DFT results

When an unsupported 5-cation-layer (111) slab cleaved from ferroelectric o-ZrO2 (Pca21) (in-plane lattice biaxially strained by -3%, c is the polar axis, negative face decorated with H⁺ and positive face with OH⁻, each at 1 per 43 Å²) is calculated with one-shot HSE06 on r²SCAN+rVV10 orbitals and geometries (remark: this method missed its lab check; sensitive to the arrangement of H; the k-mesh can miss a band edge), the IE from the bulk valence band edge (P⁺ face) is 7.38 eV and the ionization energy (IE) from the bulk VBM at the face with negative polarization charge is 7.46 eV.

We ran one-shot HSE06 on r²SCAN+rVV10 orbitals and geometries on an unsupported 3-cation-layer (001) slab cleaved from ferroelectric o-HfO2 (Pca21) (c as polar axis, F⁻ bound to the positive polar surface and F on O sites of the negative one, areal density 1 per 26 Å² each) (remark: this method missed its lab check; the k-mesh can miss a band edge) and found that its IE from the bulk valence band edge (P⁺ face) is 7.67 eV and its ionization energy (IE) from the bulk VBM at the face with negative polarization charge is 9.03 eV.